Simulation summary

TPSS predicts that high quartz (SiO2) (+3% strain along the [0001] axis, no transverse cell relaxation) has an average electron effective mass of 0.53 m0. Experiment gives SiO2 (amorphous) an electron mass of 0.5 m_e (film, tunnelling effective mass, thermally grown thin oxide, Fowler-Nordheim tunnelling).
GGA-PBEsol predicts that Cd3ZnS4 (Pm) has an average electron effective mass of 0.13 m0.
r2SCAN+rVV10 predicts that MgLa2O4 (I4/mmm) has an average electron effective mass of 0.55 m0.
AM05 gives Sn2GeSiO8 (Cmm2) (+2% biaxial strain in the (001) plane, other dimensions held) an average electron effective mass of 0.18 m0.